Calculated properties

Calculations on S on O's site next to interstitial Ga in β-Ga2O3 (space group C2/m) (charge +3, on the Ga site with 4 O at 1.84 to 1.87 Å and the O site with 3 Ga at 1.84 to 1.94 Å) with r²SCAN yield a Q_Ga (Bader, single atom at r = 2.9 Å from the defect centre) of 1.85 e, a Q_O (Bader, single atom at r = 3.3 Å from the defect centre) of -1.26 e, a Q_O (Bader, single atom at r = 4.1 Å from the defect centre) of -1.30 e, a Q_Ga (Bader, single atom at r = 4.3 Å from the defect centre) of 1.89 e, an average Bader charge of 2 O atoms 4.4 Å from the defect center of -1.29 e and a Q_Ga (Bader, single atom at r = 4.5 Å from the defect centre) of 1.94 e.